{"compound": "RbGaSb4", "space_group": "Pnma", "system": "temperature: 300, bands: hse06, carriers: holes, doping: 19", "method": "r2SCAN's bands fitted to HSE06's (with spin-orbit coupling)", "band-gap energy of the bands employed, from HSE06 with spin-orbit coupling (SOC) [eV]": 0.79}
{"compound": "chalcopyrite CdSnAs2", "space_group": "I-42d", "method": "HSE06 hybrid DFT", "atomic volume [Å³/atom]": 28}
{"compound": "PbSrSeS", "space_group": "P4/mmm", "method": "G0W0 from r2SCAN, with spin-orbit coupling where it matters, averaged at 300 K, over all directions", "⟨mh*⟩ (G₀W₀) [m0]": 0.13}
{"compound": "barium nickel trioxide", "space_group": "R-3m", "system": "(01-18) slab, spin-restricted", "method": "r2SCAN meta-GGA", "specific surface energy [J m⁻²]": 1.3}
{"compound": "ZnCuO2", "space_group": "P42/mmc", "system": "temperature: 300", "method": "r2SCAN+U", "4-phonon to total scattering rate ratio τ_4ph⁻¹/τ_tot⁻¹ for heat-carrying modes (phonon BTE, r2SCAN+U, 300 K) [%]": 11.0, "thermal-conductivity-weighted median phonon mean free path Λ50 at 300 K (Boltzmann transport, r2SCAN with Hubbard U) [nm]": 41.7, "Δκ_lat/κ_lat on full isotopic enrichment of every element (r2SCAN+U, 300 K) [%]": 5.3}
{"compound": "BeCu2SiSe4", "space_group": "I-4", "method": "a fit to the RPA's screening (on r2SCAN's bands)", "screening wavenumber [Å⁻¹]": 1.26}
{"compound": "SiPO3N", "space_group": "P1", "system": "(1-11) surface", "method": "r2SCAN meta-GGA", "specific surface energy [J m⁻²]": 1.6}
{"compound": "YTiOF5", "space_group": "I4mm", "method": "r2SCAN meta-GGA", "high-frequency dielectric constant ε∞ (r2SCAN)": 2.30}
{"compound": "Ta5TmB12", "space_group": "Pmmm", "method": "r2SCAN with the coupling to phonons", "electronic heat capacity coefficient γel (r2SCAN functional) [mJ/(mol K²)]": 18.72}
{"compound": "NiV3B5", "space_group": "Cmcm", "method": "r2SCAN meta-GGA", "magnetic moment [Bohr magnetons per atom]": 0.0}
{"compound": "HgAg4P12", "space_group": "P21/c", "system": "temperature: 300", "method": "HSE06 hybrid DFT", "κL along the highest-κL direction (BTE, HSE06, 300 K) [W/(m·K)]": 0.96, "direction-averaged LTC in the isotopically pure limit at 300 K (phonon BTE at the HSE06 level) [W/(m·K)]": 0.88, "HSE06-BTE ratio of four-phonon to total scattering for heat-conducting modes at T = 300 K [%]": 17.0, "MFP below which phonons contribute 50% of κ_lat at 300 K (HSE06, BTE) [nm]": 30.3, "300 K lattice thermal conductivity (LTC) along a from the Peierls–Boltzmann equation using HSE06 [W/(m·K)]": 0.84, "κ_lat along the b axis at 300 K from the phonon Boltzmann equation in HSE06 [W/(m·K)]": 0.86}
{"compound": "SnIn2ZnN4", "space_group": "Pmn21", "system": "temperature: 300, grain: 20", "method": "r2SCAN+rVV10", "lattice thermal conductivity along the most conductive direction at 300 K (BTE, r2SCAN) [W/(m·K)]": 50.20, "isotope-pure κph at T = 300 K, averaged over directions (BTE, r2SCAN) [W/(m·K)]": 52.29, "τ_4ph⁻¹/τ_tot⁻¹ for heat-carrying modes (r2SCAN-BTE, T = 300 K) [%]": 6.0, "MFP below which phonons contribute 50% of κ_lat at 300 K (r²SCAN, BTE) [nm]": 223.0, "lattice thermal conductivity along the a axis at 300 K from the Boltzmann transport equation with r2SCAN [W/(m·K)]": 46.10, "lattice thermal cond. κ_latt ∥ b (T = 300 K, r2SCAN, Boltzmann eq.) [W/(m·K)]": 47.82}